First-principles data

[ωB97M-V//ωB97X-D3(BJ)] gaseous AlMe(StBu), name: (tert-butanethiolato)(methyl)aluminium (remark: not checked against measurements): adiabatic IE = 5.85 eV
[r2SCAN+rVV10] bare TiN(100), reaction Mo(NtBu)2(NMe2)2 → Mo(NtBu)2(NMe2)* + NMe2* (Mo(NtBu)2(NMe2)2 = bis(tert-butylimido)bis(dimethylamido)molybdenum) at a full inhibitor layer of ethanol (bound by EtOH → C2H5O* + ½ H2; 6.7 per nm²), less one molecule per cell,, 1.78 nm² cell (remark: not checked against measurements; a product has no bond to the surface, and might desorb): reaction energy with the products still adsorbed, referenced to the separated reactants = 0.38 eV
[r2SCAN-D4//ωB97X-D3(BJ)] gas-phase dissociation HfF4(SMe2) → HfF4 + Me2S (remark: not checked against measurements): bond dissociation energy at 0 K = 0.78 eV
[optB88-vdW//rev-vdW-DF2] CH3C(O)2CHC(CH3)O* → CH3C(O)2CHC(CH2)O* + H* on Mo(111) (remark: not checked against measurements): Δ_rE for separately adsorbed species = -0.36 eV
[rev-vdW-DF2] CH3N(CH3)CH2CHN(CH3)CH3 adsorbed on Si-terminated NiSi2(111) (remark: this method missed its lab check): energy of formation from CH4(g), NH3(g) and H2(g) = 4.74 eV
[rev-vdW-DF2] NHN adsorbed on the Ru (0001) facet: net charge of the adsorbed species by Bader analysis = -0.73 e, work function shift on adsorption at 1 adsorbate per 1.02 nm² = -0.15 eV, highest-frequency harmonic mode of the adsorbate = 3217 cm-1
[DD-r2SCAN] monoclinic HfO2 (P21/c), Nb on Hf's site next to a vacancy of O, on the O site with 4 Hf neighbours at a mean 2.20 Å, net spin 1 μB at charge 0 and 2 μB at charge -1: acceptor ionization energy (0/-) = 4.99 eV, (0/-) acceptor level below the conduction band = 1.59 eV
[r2SCAN+rVV10] solid InF3 (R-3c), etch reaction InF3(s) + HNMe2(g) → InF2(NMe2)(g) + HF(g): energy change of the overall reaction per etched atom = 4.05 eV
[HSE06 + Boltzmann transport with a constant mean free path] A15 Zr3Au (Pm-3n), r2SCAN structure (remark: not checked against measurements): three-axis average of the transverse orbital MR at a field-mean free path product of 100 T nm = 2.1 %, three-axis average of the transverse orbital MR at a field-mean free path product of 1000 T nm = 57 %, orbital LMR at B × MFP = 100 T nm (mean of three axes) = 0.81 %, orbital LMR at B × MFP = 1000 T nm (mean of three axes) = 9.5 %
[transition-state theory on optB88-vdW//r2SCAN+rVV10] bare W(110), HfCl4 adsorbed on a full inhibitor layer of C6H6 (bound by C6H6 → C6H5* + ½ H2; 2.7 per nm²), less one molecule per cell,, 1.48 nm² cell, gas at 10 Pa (remark: not checked against measurements; with estimated vibrations): base-10 logarithm of the equilibrium fractional coverage of the intact adsorbate at 250 °C, without reactions = 0.0
[r2SCAN+rVV10] antipolar orthorhombic (Pbca) HfO2 with Si on 9.38% of the cation sites, stress-free, one quasi-random Hf29Si3O64 cell (remark: not checked against measurements; the polar phase is strongly distorted): ΔE relative to the polar Pca2_1 phase = 35.6 meV per formula unit
[rev-vdW-DF2] CN overlayer on Ti5Si3(0001) with both Si and Ti exposed, cell cross-section 1.44 nm^2 (remark: not checked against measurements; the surface itself rearranges; at best metastable in rev-vdW-DF2; the program warned about an electronic state): adlayer energy of formation normalized per adsorbate, 9.7 adsorbates per nm², reference gases CH4, NH3 and H2 = 1.99 eV